Calculated properties

Compound & Symmetry & Case & Theory & Remark & Result \\
\hline
platinous sulfide & #131 & Na atom occupying a Pt lattice site (Na(Pt)), 1-in-16 replacement & DFT (r2SCAN) & - & substitution energy 0.13 eV \\
Ga3NP2 & #119 & (100) facet, 7.3 Å thick & SCAN & doubtful: it includes the strain energy of another functional's geometry & surface energy 0.88 J/m2 \\
Sc3Pd2Zn & P4/mmm & (110) surface, 7.0 Å film & r2SCAN+SOC & doubtful: it includes the strain energy of another functional's geometry & surface energy 1.36 J/m2 \\
Ta3Mo & #225 & (110) facet, 4.6 Å thick & PBEsol+DMFT & - & largest lasting moment of a d shell in the paramagnet 0.162 μB; largest instantaneous moment of a d shell 1.763 μB; mass enhancement of the quasiparticles 1.038 \\
Zr2HfTaC2N2 & #12 & - & DFT (PBEsol) & - & density of states within about 0.4 eV of the Fermi level 0.288 states/eV per atom \\
BaTlAs & #156 & (11-20) facet, 6.9 Å thick & hybrid DFT (HSE06) & - & theoretical band gap 1.06 eV \\
1T-ZrTe2 & P-3m1 & Pt substituting for Zr, 1 in 9 & optB86b-vdW & doubtful & density of states within about 0.4 eV of the Fermi level 0.348 states/eV per atom \\
TiNbNi2Si4 & #99 & - & SevenNet-l3i5 (machine-learned potential) & - & volume 13.7 Å³/atom \\
Zr4CuC2N & #166 & (11-20) facet, 6.6 Å thick & DFT-LDA & doubtful: it includes the strain energy of another functional's geometry & surface energy 2.72 J/m2 \\
Sr3Cu2O5 & #71 & (010) facet, 5.9 Å thick & vdW-DF-cx & - & ionization energy 3.21 eV \\
Zr2PtSi2 & #71 & (100) facet, 5.7 Å thick & HSE12 & - & theoretical band gap 0.00 eV \\
BaPbHgO2Br2 & #8 & (010) facet, 8.2 Å thick & hybrid DFT (HSE06) & - & theoretical band gap 3.92 eV \\